First-principles data

HfO2 in the tetragonal P42/nmc phase with 3.12% calcium and 6.25% niobium substitution on the cation sublattice, stress-free, one quasi-random Hf29Nb2CaO64 cell
functional: DFT-LDA
remark: not checked against measurements; the tetragonal cell is distorted, and is tetragonal only on average
shortest edge length of the pseudo-cubic unit cell: 5.029 angstrom
second-longest pseudocubic lattice parameter: 5.037 angstrom
max(apc, bpc, cpc): 5.082 angstrom